AgCuSn$_2$ (P3m1)
functional: r2SCAN meta-GGA
DOS within ~0.4 eV of E$_F$: 0.314 states/eV per atom

Sc$_2$PBr$_2$Cl (Pmmm), (010) biaxial strain, ε = -1%
functional: DFT (PBE)
calculated band gap: 0.00 eV

KCdSb (P4/nmm), under biaxial strain of -3% in the (001) plane, other dimensions fixed
functional: PET-MAD-S 1.6 (machine-learned potential)
remark: without LO-TO splitting
ω$_{max}$(Γ): 152 cm^-1

Zr2Ni2ZnGe (Amm2), -1% uniaxial strain along [010]
functional: DFT (PBEsol)
DOS within ~0.4 eV of E$_F$: 1.021 states/eV per atom
max. atomic spin moment m$_s$: 0.000 μ_B

Pd$_3$As (I$\bar{4}$), (001) biaxial strain, ε = -2%
functional: DFT (PBE)
DOS within ~0.4 eV of E$_F$: 0.429 states/eV per atom

LaZrC4 (C2/m)
functional: SevenNet-0 (machine-learned potential)
remark: doubtful: it relaxed to a cell whose proportions differ from the given one's by over 8%
cell volume per atom: 13.9 A^3/atom

K$_6$ZnS$_4$ (P6$_3$mc), -0.75% strain applied along the [11$\bar{2}$0] axis
functional: DFT (PBE)
energy relative to the unstrained structure: 0.168 meV/atom
σ (uniaxial, tension positive): -0.245 GPa

magnesium germanium nitride (P3m1), under biaxial strain of +3% in the (0001) plane, other dimensions fixed
functional: PET-OMAD-S (machine-learned potential)
remark: without LO-TO splitting
ω$_{max}$(Γ): 773 cm^-1

Ba$_2$BiTaO$_6$ (P4/mmm)
functional: revPBE
DOS within ~0.2 eV of E$_F$: 0.097 states/eV per atom

V$_4$HCl (P$\bar{1}$)
functional: r2SCAN meta-GGA
DOS within ~0.2 eV of E$_F$: 0.659 states/eV per atom

bismuth chloride, freestanding sheet
functional: HSE06 hybrid DFT
ionization potential: 8.41 eV

RbNaHI (P4mm), +2% strain applied along the [001] axis
functional: SevenNet-0 (machine-learned potential)
energy relative to the unstrained structure: 0.777 meV/atom
σ (uniaxial, tension positive): 0.341 GPa